Calculated properties

## orthorhombic VTi2C3 (space group Immm), (001) surface plane, film 13.5 angstroms in thickness
PBEsol results
electron work function: 3.60 eV

## PtSeTe (space group P3m1), neutral Pt vacancy, 27-atom cell, from the pure elements
PBEsol results
ΔEf: 1.86 eV

## Ti2CN (space group R-3m), (10-10) surface, 4.3 Å film
PBE results
remark: doubtful: it includes the strain energy of another functional's geometry
surface energy: 3.28 J/m²

## monoclinic Nb3TaO10 (space group Cm)
SevenNet-l3i5 (machine-learned potential) results
enthalpy of formation: -2.59 eV per atom

## AlSb, (100) film, about 14 Å thick, with P for the outermost Sb
PW91 results
remark: doubtful
average DOS within approximately ±0.2 eV of the Fermi level: 0.548 states/eV per atom

## hexagonal NbGaC2 (space group P63mc), (10-10) surface plane, film 14.9 angstroms in thickness
PBE results
average nearest-neighbor distance: 1.999 angstrom
separation of the film's two opposite outermost atomic planes: 14.02 angstrom
shortest interatomic contact: 1.852 angstrom

## trigonal AlGaPSb (space group P3m1), (11-20) surface plane, film 4.1 angstroms in thickness
r²SCAN results
ionization potential (IP): 5.69 eV

## Li2ScBiS4 (space group C2/m)
MACE-MPA-0 (machine-learned potential) results
min. optical phonon freq. at Γ (imag. as negative): 65.61 cm-1

## monoclinic Mo2WS6 (space group Cm), freestanding sheet, number of layers: 1
HSE06 results
theoretical Eg: 2.21 eV

## SnGe2SSe2 (space group P3m1), (11-20) surface, 7.9 Å film
PBEsol results
conduction band minimum below the vacuum level: 4.02 eV

## tetragonal Ge5C (space group I-4m2), neutral V_Ge (site 2 of 3), 30-atom supercell
PBEsol results
average DOS within approximately ±0.4 eV of the Fermi level: 0.131 states/eV per atom

## Mg2NiZnSn2 (space group R3m), (11-20) surface, 4.4 Å film
PBEsol results
surface energy: 0.93 J/m²

## rhombohedral KO3Br (space group R3m), (11-20) surface plane, film 12.1 angstroms in thickness
HSE06 results
theoretical Eg (direct): 5.782 eV

## monoclinic YCI (space group C2/m)
r2SCAN+rVV10 results
average DOS within approximately ±0.4 eV of the Fermi level: 0.254 states/eV per atom

## rhombohedral Mn3MgLi2O8 (space group R-3m), neutral V_Mn, vs. pure elements, 28 atoms/cell
PBE results
ΔEf: 8.76 eV

## tetragonal TiZr3O8 (space group I-42m), neutral V_O (4-fold site), 24-atom supercell
PBEsol results
remark: doubtful: the result may have an error that comes from the set-up or the analysis
average outward displacement of the defect's nearest neighbors: -0.141 angstrom

## Pb3Br4Cl2, freestanding sheet
PBE results
remark: doubtful: the cell and its end members may not have kept one structure
mixing enthalpy ΔH_mix with respect to PbBr2 and PbCl2 in the same 2D structure: 0.488 meV per atom

## tetragonal PdRuGdSi2 (space group I-4m2)
PBE results
elastic tensor component C13: 90.55 GPa
elastic tensor component C33: 238.9 GPa
elastic tensor component C44: 86.33 GPa
maximum local spin moment: 6.981 μ_B

## monoclinic Sn2Si4C5Ge (space group Cm)
LAK results
average DOS within approximately ±0.4 eV of the Fermi level: 0.037 states/eV per atom

## trigonal GeSi5 (space group P3m1), (11-20) surface plane, d_slab = 5.9 Å, hydrogen termination
HSEsol results
theoretical Eg: 2.10 eV

## SiO2 (space group P6322), neutral O vacancy (site 1 of 2), 36-atom cell
HSE06@PBE results
theoretical widest band gap in the vicinity of the Fermi level: 6.702 eV
theoretical E_LUMO − E_HOMO: 6.702 eV
observed: undoped SiO2 (amorphous, fused silica): band gap = 9.0 eV (298 K)

## orthorhombic ReTi (space group Cmmm), (010) surface plane, film 13.7 angstroms in thickness
PET-OMAD-S (machine-learned potential) results
surface energy: 2.60 J/m²

## rhombohedral NiPtTe2 (space group R3m), neutral Te_Pt, 28-atom supercell
PBE+D3(BJ) results
average outward displacement of the defect's nearest neighbors: 0.173 angstrom
maximum host-atom displacement: 0.327 angstrom

## rhombohedral CoRh (space group R-3m), (10-10) surface plane, film 5.3 angstroms in thickness
PBE results
average nearest-neighbor distance: 2.501 angstrom
separation of the film's two opposite outermost atomic planes: 4.502 angstrom
shortest interatomic contact: 2.438 angstrom

## monoclinic GaB4P5 (space group Cm), neutral P_B (site 4 of 4), vs. pure elements, 30 atoms/cell
MACE-MPA-0 (machine-learned potential) results
ΔEf: 1.64 eV

## Cu6Zn (space group C2/m), (100) surface, 10.3 Å film
PBEsol+D3(BJ) results
remark: doubtful
average DOS within approximately ±0.2 eV of the Fermi level: 0.252 states/eV per atom

## tetragonal Ga2Ta3 (space group P4/mbm)
r²SCAN results
average DOS within approximately ±0.4 eV of the Fermi level: 0.325 states/eV per atom

## Ge, (110) surface plane, d_slab = 4.0 Å, hydrogen termination
PBE results
conduction band minimum below the vacuum level: 3.19 eV

## monoclinic NiRuGe2 (space group P21)
PBE results
min. optical phonon freq. at Γ (imag. as negative): 103.3 cm-1

## BaSrF4 (space group P4/mmm)
PBEsol results
frequency of the highest optical mode at Γ in the computed cell: 342.2 cm-1
excess enthalpy over a mechanical mixture of Fm-3m BaF2 and Fm-3m SrF2: 13.41 meV per atom

## rock-salt ScN (space group Fm-3m), neutral V_Sc, 32-atom supercell
LDA results
maximum local spin moment: 0.099 μ_B

## trigonal CuLiClBr (space group P3m1), (11-20) surface plane, film 9.7 angstroms in thickness
HSE06 results
ionization potential (IP): 6.41 eV